Simulation summary

Pt4Ni3 in Cm by DFT-PBEsol => near-Fermi-level density of states (DOS, window half-width ≈ 0.4 eV) 1.455 states/eV per atom, near-EF spin polarization -39.67 %, largest single-site spin moment (m_max) 0.771 μ_B
ordered W0.5Mo0.5O3 in No. 38, isolated sheet, 1 layer by rVV10 (remark: doubtful) => EA 8.63 eV
In4GaAs5 in Imm2, (010) surface, 10.8 Å film by DFT-PBE => surface energy γ 0.46 J m-2
ScTaN2O in Cmmm by DFT (r2SCAN) => E_f -2.13 eV/atom
WSiC2 in No. 156, neutral carbon antisite on the silicon site (site 1 of 2), 32-atom cell, from the pure elements by DFT (LDA) (remark: doubtful: it includes the strain energy of another functional's geometry) => defect formation energy 3.81 eV
Li2Ga, (010) film, about 9 Å thick, with Pd for the outermost Li by DFT-PBEsol => electron work function 4.34 eV
Bi3SbSe2Te4 in No. 8, neutral vacant selenium site (site 2 of 2), 30-atom cell, from the pure elements by PET-MAD-S 1.6 (machine-learned potential) (remark: doubtful: it includes the strain energy of another functional's geometry) => defect formation energy 1.73 eV
Co3NiFe8 in Pm-3m, Ge substituting for Fe, 1 in 16 by DFT-PBEsol => near-Fermi-level density of states (DOS, window half-width ≈ 0.4 eV) 0.887 states/eV per atom, near-EF spin polarization -45.02 %, total spin magnetic moment of the cell 49.73 μ_B, largest single-site spin moment (m_max) 2.676 μ_B
PtNiGe2 in P21/m, (010) surface, 5.4 Å film by DFT-PBE (remark: doubtful: it includes the strain energy of another functional's geometry) => surface energy γ 1.38 J m-2
Mg6As2BiSb in Fmm2 by SCAN (remark: doubtful: it includes the strain energy of another functional's geometry) => E_f -0.48 eV/atom
zinc-blende GaP in F-43m, (110) surface, 13.6 Å film by HSE06@PBE => theoretical VBM–CBM gap 1.64 eV [measured: bulk GaP (sphalerite, F-43m): band gap = 2.24 eV (298 K)]
ordered Sn0.25Ge0.25Si0.5C in No. 6, neutral germanium antisite on the tin site, 32-atom cell, from the pure elements by DFT-PBE (remark: doubtful: it includes the strain energy of another functional's geometry) => defect formation energy -1.60 eV